Simulation summary

rhombohedral MgIn$_2$SiO$_6$ [R$\bar{3}$, No. 148] was studied in DFT (r2SCAN), where its electron effective mass equals 0.31 m_0.
Within DFT (PBEsol), MgZn2Al2O6 [R3m] is found to have an electron effective mass of 0.30 m_0.
tetragonal Cs$_2$TeCl$_4$Br$_2$ [I4/mmm, No. 139] was studied in HLE16, where its electron effective mass equals 1.06 m_0.
Within DFT (r2SCAN), Sr2Nb2S7 [Cmc21] is found to have an electron effective mass of 1.10 m_0.
Within DFT (PBEsol), monoclinic Y$_4$Te$_3$Se$_2$S$_2$ [C2, No. 5] is found to have an electron effective mass of 0.39 m_0.
Within DFT (r2SCAN), monoclinic Zn$_3$PBrI$_2$ [Pm, No. 6] is found to have an electron effective mass of 0.23 m_0.
Within HISS, Pb2SnSSe2 [Imm2] is found to have an electron effective mass of 0.14 m_0.
Within LDA+U, trigonal zinc silicon nitride [P3m1, No. 156] is found to have an electron effective mass of 0.27 m_0.